Crystal; Case; Method; Remark; Result
elementary step Mo(CO)₆* → Mo(CO)₅* + CO* over the Si termination of hexagonal MoSi₂(10-11); -; harmonic transition-state theory on r2SCAN+rVV10//rev-vdW-DF2; "the same calculation in rev-vdW-DF2 missed its lab check on barriers; the surface itself rearranges"; log10 of the backward rate constant in s⁻¹ (300 °C, per site at unit coverages) -10.1
the reaction MoF6* + BH2* → MoF5* + BH2F* on Mo(321); -; harmonic transition-state theory on RPBE//rev-vdW-DF2; "a lower path, on which other bonds change too, may exist; only an estimate, as no saddle converged; a reactant or product has no intact minimum"; log10 of the backward rate constant in s⁻¹ (300 °C, per site at unit coverages) -7.7
reaction Ru(tmm)(CO)3* → Ru(CH2C(CH)CH2)(CO)3* + H* on Ru(0001); tmm: trimethylenemethane; harmonic transition-state theory on r2SCAN+rVV10//rev-vdW-DF2; "the same calculation in rev-vdW-DF2 missed its lab check on barriers; a ligand is bound by another atom than usual"; log10 of the backward rate constant in s⁻¹ (300 °C, per site at unit coverages) 0.9
decomposition of adsorbed MoO₂(NH)Cl to adsorbed MoO₂Cl and NH over the Mo/N-terminated (001) surface of β-Mo₂N; -; harmonic transition-state theory on rev-vdW-DF2; this method missed its lab check on barriers; log10 of the backward rate constant in s⁻¹ (300 °C, per site at unit coverages) 4.0
cleavage of hydrogen from surface-bound SiHBr, with SiBr and H both staying adsorbed, on TaSi₂(10-12) terminated by silicon; -; harmonic transition-state theory on optB88-vdW//rev-vdW-DF2; the same calculation in rev-vdW-DF2 missed its lab check on barriers; log10 of the backward rate constant in s⁻¹ (300 °C, per site at unit coverages) 10.6
surface decomposition of AlH(CH₃)₂Cl* to Al(CH₃)₂Cl* + H* on the Al termination of θ-CuAl₂(001); -; harmonic transition-state theory on r2SCAN+rVV10//rev-vdW-DF2; the same calculation in rev-vdW-DF2 missed its lab check on barriers; log10 of the backward rate constant in s⁻¹ (300 °C, per site at unit coverages) 11.8
Rh(CH₃C(O)CHC(CH₂)O)(C₂H₄)₂* → Rh(C₂H₄)₂* + CH₃C(O)CHC(CH₂)O* on Rh(211); -; harmonic transition-state theory on RPBE//rev-vdW-DF2; a pose with a barely broken bond is lower; log10 of the backward rate constant in s⁻¹ (300 °C, per site at unit coverages) 1.6
cyclo[CH₂CH₂CH₂CH₂CH₂CH₂]_ads → cyclo[CH₂CH₂CH₂CH₂CH₂CH]_ads + H_ads at the tungsten (110) surface; -; harmonic transition-state theory on RPBE//rev-vdW-DF2; -; "log10 of the backward rate constant in s⁻¹ (300 °C, per site at unit coverages) 3.6; log10 of the reaction probability per collision from the gas (300 °C) -13.0"
loss of one Br atom from adsorbed SiBr₃I to the surface, forming SiBr₂I* and Br*, on Si-terminated TiSi₂ (C54) (111); -; harmonic transition-state theory on RPBE//rev-vdW-DF2; -; "log10 of the backward rate constant in s⁻¹ (300 °C, per site at unit coverages) 1.1; log10 of the reaction probability per collision from the gas (300 °C) -12.4"
AlH(N(CH₃)₃)(ads) → AlH(ads) + N(CH₃)₃(ads) on IrAl(110) (Al/Ir-terminated); -; harmonic transition-state theory on optB88-vdW//rev-vdW-DF2; "the same calculation in rev-vdW-DF2 missed its lab check on barriers; the saddle has no imaginary mode on a rigid slab"; log10 of the backward rate constant in s⁻¹ (300 °C, per site at unit coverages) 7.4
reaction Al(C2H5)3Cl* + TiCpCl2* → Ti(C2H5)CpCl2* + Al(C2H5)2Cl* on Al-terminated γ-TiAl(110); -; harmonic transition-state theory on RPBE//rev-vdW-DF2; "a lower path, on which other bonds change too, may exist; only an estimate, as no saddle converged; further bonds break past the saddle"; log10 of the backward rate constant in s⁻¹ (300 °C, per site at unit coverages) 1.2
reaction AlH2(acac)* → AlH(acac)* + H* on Ni(111); acac: acetylacetonate; harmonic transition-state theory on RPBE//rev-vdW-DF2; -; "log10 of the backward rate constant in s⁻¹ (300 °C, per site at unit coverages) -1.7; log10 of the reaction probability per collision from the gas (300 °C) -4.8"
the reaction W(OH)F4* → WOF4* + H* on Si-terminated tetragonal WSi2(112); -; harmonic transition-state theory on optB88-vdW//rev-vdW-DF2; "the same calculation in rev-vdW-DF2 missed its lab check on barriers; a lower minimum than the products' lies just after the saddle"; log10 of the backward rate constant in s⁻¹ (300 °C, per site at unit coverages) 1.2
the reaction RuH2(PF3)2* → RuH2(PF3)* + PF3* on Al-terminated RuAl(100); -; harmonic transition-state theory on optB88-vdW//rev-vdW-DF2; "the same calculation in rev-vdW-DF2 missed its lab check on barriers; an adsorbate has partly split"; log10 of the backward rate constant in s⁻¹ (300 °C, per site at unit coverages) -0.8
the reaction Ta(N(CH3)2)5* + H* → Ta(N(CH3)2)4* + HN(CH3)2* on Al-terminated Al3Ta(110); -; harmonic transition-state theory on rev-vdW-DF2; "this method missed its lab check on barriers; the saddle is only one stage's, and another may be higher; DFT didn't follow the whole path"; log10 of the backward rate constant in s⁻¹ (300 °C, per site at unit coverages) -6.2
the reaction AlH(CH3)2I* + ScI2* → Al(CH3)2I* + ScHI2* on Al/Sc-terminated Al3Sc(111); -; harmonic transition-state theory on RPBE//rev-vdW-DF2; the barrier may be too low, as DFT didn't follow the whole path; log10 of the backward rate constant in s⁻¹ (300 °C, per site at unit coverages) 10.8